{"compound": "Na2LiN3O6", "space_group": "Imm2", "method": "SevenNet-l3i5 (machine-learned potential)", "remark": "doubtful: the cell and its end members may not have kept one structure", "energy of mixing from NaNO2 and LiNO2 in the Imm2 structure [meV/atom]": 6.105}
{"compound": "NaLi2N3O6", "space_group": "Imm2", "method": "GGA-PBEsol", "remark": "doubtful: it includes the strain energy of another functional's geometry", "energy of mixing from NaNO2 and LiNO2 in the Imm2 structure [meV/atom]": 13.00}